formula & symmetry & system & theory & remark & result \\
\hline
NiB (nickel monoboride) & I4_1/amd, no. 141 & - & PBEsol+DMFT & - & largest long-lived d-shell local moment in the paramagnetic state 0.068 Bohr magnetons; largest instantaneous d-shell magnetic moment 1.057 Bohr magnetons; quasiparticle mass enhancement 1.203 \\
HfTi3Mn3Ir & Pmmm, no. 47 & - & PBEsol+DMFT & - & largest long-lived d-shell local moment in the paramagnetic state 0.432 Bohr magnetons; largest instantaneous d-shell magnetic moment 1.940 Bohr magnetons; quasiparticle mass enhancement 1.391 \\
Mn2Ta2O7 & C2/m, no. 12 & (010)-oriented surface, 8.9 Å thin film & PBEsol+DMFT & not the ground state & largest long-lived d-shell local moment in the paramagnetic state 4.852 Bohr magnetons; largest instantaneous d-shell magnetic moment 4.867 Bohr magnetons \\
TaFeSi & Pnma, no. 62 & - & PBEsol+DMFT & - & largest long-lived d-shell local moment in the paramagnetic state 0.247 Bohr magnetons; largest instantaneous d-shell magnetic moment 1.700 Bohr magnetons; quasiparticle mass enhancement 1.262 \\
Rh2Ni3 & - & slab model of the (0001) surface, film thickness ~10 Å, {111}-oriented with respect to the parent cubic axes, Cu in place of the outermost Ni & PBEsol+DMFT & - & largest long-lived d-shell local moment in the paramagnetic state 0.309 Bohr magnetons; largest instantaneous d-shell magnetic moment 1.261 Bohr magnetons; quasiparticle mass enhancement 1.472 \\
Co2AgCu & I4/mmm, no. 139 & (100)-oriented surface, 3.6 Å thin film & PBEsol+DMFT & - & largest long-lived d-shell local moment in the paramagnetic state 1.771 Bohr magnetons; largest instantaneous d-shell magnetic moment 1.911 Bohr magnetons \\
Hf2FeIr2CoGa2 & P-4m2 & - & PBEsol+DMFT & - & largest long-lived d-shell local moment in the paramagnetic state 0.625 Bohr magnetons; largest instantaneous d-shell magnetic moment 1.704 Bohr magnetons \\
L12 PtNi3 & Pm-3m & - & PBEsol+DMFT & - & largest long-lived d-shell local moment in the paramagnetic state 0.326 Bohr magnetons; largest instantaneous d-shell magnetic moment 1.056 Bohr magnetons \\
full-Heusler HfNi2Sn & Fm-3m & - & PBEsol+DMFT & - & largest long-lived d-shell local moment in the paramagnetic state 0.052 Bohr magnetons; largest instantaneous d-shell magnetic moment 0.970 Bohr magnetons \\
Ba2MnWO6 (barium manganese tungstate) & I4/mmm, no. 139 & - & PBEsol+DMFT & not the ground state & largest long-lived d-shell local moment in the paramagnetic state 4.783 Bohr magnetons; largest instantaneous d-shell magnetic moment 4.805 Bohr magnetons \\
MnAl (manganese aluminum) & Pm-3m, no. 221 & - & PBEsol+DMFT & - & largest long-lived d-shell local moment in the paramagnetic state 2.480 Bohr magnetons; largest instantaneous d-shell magnetic moment 2.913 Bohr magnetons \\
Fe6GaAl & P4/mmm, no. 123 & - & PBEsol+DMFT & - & largest long-lived d-shell local moment in the paramagnetic state 1.752 Bohr magnetons; largest instantaneous d-shell magnetic moment 2.306 Bohr magnetons \\
NbCo3 & Pmmn, no. 59 & (001)-oriented surface, 9.0 Å thin film & PBEsol+DMFT & - & largest long-lived d-shell local moment in the paramagnetic state 0.804 Bohr magnetons; largest instantaneous d-shell magnetic moment 1.774 Bohr magnetons; quasiparticle mass enhancement 1.833 \\
Mg4Au3In & R-3m, no. 166 & manganese at the magnesium position (next to 5 Au, 3 In and 6 Mg), doped with 25% manganese & PBEsol+DMFT & - & largest long-lived d-shell local moment in the paramagnetic state 3.621 Bohr magnetons; largest instantaneous d-shell magnetic moment 3.731 Bohr magnetons \\
Fe5Si & P-3m1, no. 164 & tin at the silicon position, on 1 of 6 sublattice sites & PBEsol+DMFT & - & largest long-lived d-shell local moment in the paramagnetic state 2.224 Bohr magnetons; largest instantaneous d-shell magnetic moment 2.542 Bohr magnetons \\
Mn3Ga2Al & Cmmm, no. 65 & neutral manganese vacancy (next to 2 Al, 6 Ga and 4 Mn), 36-atom supercell & PBEsol+DMFT & - & largest long-lived d-shell local moment in the paramagnetic state 2.970 Bohr magnetons; largest instantaneous d-shell magnetic moment 3.254 Bohr magnetons \\